According to r2SCAN, the (101) surface of Co5Si (P4/mmm) (7.4 Å film) has an E_surf of 2.43 J/m2.

At the r2SCAN level, La₃Ir₃Ga₂(110) (Cmcm) (slab thickness = 7.8 Å) shows an E_surf of 1.15 J/m2.

According to r2SCAN, Ru₂CoNi(11-20) (P-6m2) (slab thickness = 6.5 Å) (remark: doubtful: it includes the strain energy of another functional's geometry) has an E_surf of 2.73 J/m2.

According to HSE06, ZrRuCoGa(110) (F-43m) (slab thickness = 10.8 Å) (remark: doubtful: it includes the strain energy of another functional's geometry) has an E_surf of 2.45 J/m2.

At the r2SCAN level, the (010) surface of CdHg4S5 (Cm) (6.2 Å film) shows an E_surf of 0.32 J/m2.

According to BLYP, Sc₂NbZn(110) (P4/mmm) (slab thickness = 4.3 Å) (remark: doubtful: it includes the strain energy of another functional's geometry) has an E_surf of 1.01 J/m2.

According to PBEsol, Tl₂CdGeSe₄(001) (I-42m) (slab thickness = 16.7 Å) has an E_surf of 0.74 J/m2.

At the r2SCAN+SOC level, Zr₅GaSn₂(100) (I4/mcm) (slab thickness = 11.1 Å) (remark: doubtful: it includes the strain energy of another functional's geometry) shows an E_surf of 1.66 J/m2.